{"formula": "Np₂Rb₂RhS₆", "sg": "#12", "xc": "r2SCAN+rVV10", "site-projected magnetic moment of Rh [μ_B]": 0.09, "site-projected magnetic moment of Np [μ_B]": 3.25}
{"formula": "TaI2Br3", "sg": "Pmmn", "xc": "r2SCAN+rVV10", "cell volume per atom [Å3/atom]": 40.0}
{"formula": "Ge₂PdPt₂Y", "sg": "#164", "xc": "DFT (r2SCAN)", "reflectance at 450 nm [%]": 41, "reflectance at 550 nm [%]": 55, "reflectance at 633 nm [%]": 61, "reflectance at 650 nm [%]": 62}
{"formula": "GdBi3O4Cl4", "sg": "Pmm2", "xc": "r2SCAN+rVV10 shifted to the HSE06 gap", "long-wavelength limit of the optical refractive index n_∞": 2.26, "electronic dielectric constant": 5.10, "optical constant n at 589 nm": 2.33, "double refraction at long wavelengths": 0.122, "Δn(589 nm)": 0.132, "V_d": 24}
{"formula": "Gd₄Mo₄O₁₁", "sg": "#55", "xc": "hybrid DFT (HSE06)", "theoretical band gap [eV]": 1.16}
{"formula": "Ca₃Cd₄O₈Zn", "sg": "#12", "xc": "hybrid DFT (HSE06)", "theoretical energy gap including spin-orbit interaction [eV]": 2.44}
{"formula": "Cl₂GeNd₂", "sg": "#164", "xc": "r2SCAN+rVV10", "principal EFG component V_zz at the Ge site [×10²¹ V/m²]": -1.53, "Ge quadrupolar asymmetry parameter η_Q": 0.00, "magnitude of the Ge quadrupole coupling constant [MHz]": 7.27, "highest NQR transition frequency for Ge [MHz]": 1.21, "principal EFG component V_zz at the Cl site [×10²¹ V/m²]": -1.58, "Cl quadrupolar asymmetry parameter η_Q": 0.00}
{"formula": "CaO₃PdSr", "sg": "#44", "xc": "DFT (r2SCAN)", "electron m* (∥ b) [m_0]": 0.18, "electron effective mass m_e* along the c direction [m_0]": 3.4, "electron effective mass along the a axis [m_0]": 7.0}
{"formula": "W2Mo13", "sg": "P-1", "xc": "DFT (r2SCAN)", "density of states at the Fermi energy [per eV per atom]": 0.52}
{"formula": "PtY", "sg": "#63", "xc": "DFT (r2SCAN)", "reflection dip wavelength λ_dip [nm]": 620, "reflectance at the dip [%]": 40}
{"formula": "K₂PuSmTe₄", "sg": "#10", "xc": "r2SCAN+rVV10", "electron density-of-states effective mass [m_0]": 14, "effective density of states for electrons at T = 300 K [cm^-3]": 1.4e+21, "separation between the lowest conduction band and the next one of the same spin [eV]": 0.00, "hole eff. mass [m_0]": 0.81, "valence-band density-of-states effective mass [m_0]": 0.98, "N_v at 300 K [cm^-3]": 2.4e+19}
{"formula": "C₁₄H₉ClN₂", "sg": "#4", "xc": "r2SCAN+rVV10", "electron m* (∥ b) [m_0]": 5.1, "electron effective mass m_e* at 2° from a [m_0]": 23}
{"formula": "CmI3", "sg": "R-3", "xc": "r2SCAN+rVV10", "⟨q_Bader⟩(Cm) [e]": 1.79, "mean net atomic charge of I from Bader analysis [e]": -0.60}
{"formula": "Ta2VTe6", "sg": "C2/m", "xc": "r2SCAN+rVV10", "principal EFG component V_zz at the Ta site [×10²¹ V/m²]": -18.3, "Ta quadrupolar asymmetry parameter η_Q": 0.26, "magnitude of the Ta quadrupole coupling constant [MHz]": 1400, "highest NQR transition frequency for Ta [MHz]": 298, "principal EFG component V_zz at the V site [×10²¹ V/m²]": 2.54, "V quadrupolar asymmetry parameter η_Q": 0.86}
{"formula": "HfPdZr", "sg": "#107", "xc": "DFT (r2SCAN)", "Hf 5d projected DOS at the Fermi level (states/eV per Hf atom)": 0.60, "Zr 4d projected DOS at the Fermi level (states/eV per Zr atom)": 0.70, "Pd 4d projected DOS at the Fermi level (states/eV per Pd atom)": 0.23}
{"formula": "CoTaTe₂", "sg": "#14", "xc": "r2SCAN+rVV10", "absorption cross section per unit volume of a small sphere in water from 400 to 700 nm [μm²/μm³]": 11, "absorption cross section per unit volume of a small sphere in water from 700 to 1350 nm [μm²/μm³]": 4.3}
{"formula": "Ca₃Hf₂N₆Np", "sg": "#12", "xc": "DFT (r2SCAN)", "nearest-neighbour Hf–N distance [Å]": 2.22, "nearest-neighbour Np–N distance [Å]": 2.34, "nearest-neighbour Ca–N distance [Å]": 2.42}
{"formula": "AuRhTa₂", "sg": "#139", "xc": "DFT (r2SCAN)", "nearest-neighbour Rh–Au distance [Å]": 2.81, "distance between nearest tantalum atoms [Å]": 2.81}
{"formula": "Ga₃MnSc₄", "sg": "#166", "xc": "DFT (r2SCAN)", "ε_2^inter(3 eV)": 14, "ε_2^inter(5 eV)": 8.5}
{"formula": "BiCoO3", "sg": "Pnma", "xc": "r2SCAN+U", "electron effective mass along the a axis [m_0]": 4.3, "electron m* (∥ b) [m_0]": 8.4, "electron effective mass m_e* along the c direction [m_0]": 14}
{"formula": "Ni12ZnB5", "sg": "Immm", "xc": "DFT (r2SCAN)", "color coordinate L*": 82, "a* (CIELAB colour)": 0.00, "colour coordinate b*": 2, "C* (CIELAB color)": 2}
{"formula": "FeHf₆Te₂", "sg": "#189", "xc": "DFT (r2SCAN)", "electron occupation of the 5d subshell per hafnium atom": 3.2, "normalized first moment of the occupied Hf 5d projected density of states about E_F [eV]": -2.20, "electron occupation of the 3d subshell per iron atom": 6.9, "normalized first moment of the occupied Fe 3d projected density of states about E_F [eV]": -1.99, "electron occupation of the 5s subshell per tellurium atom": 1.5, "normalized first moment of the occupied Te 5s projected density of states about E_F [eV]": -13.59}
{"formula": "Ta3O7F", "sg": "Cmmm", "xc": "hybrid DFT (HSE06)", "theoretical band gap [eV]": 3.77}
{"formula": "Ca₃Y", "sg": "#166", "xc": "DFT (r2SCAN)", "electron count per formula unit in the interstitial region": 0.13}